α-cristobalite SiO2(101) surface with 4.9 single silanol groups per nm², surface O atom (bonded to Si, and to Si of the adsorbate; 0.3 Å below the adsorbate-free surface's top heavy atom) beside the adsorbed product of the step O-Si(nPr)Cl2* + H → O-SiCl2* + C3H8 (earlier: Si(nPr)Cl3 binds at O-H and loses Cl as HCl), coverage 0.61 per nm² | r2SCAN+rVV10 (remark: the product may have lower forms) | bond length d(O-Si) 1.63 Å | substrate–adsorbate bond distance d(O–Si) 1.62 Å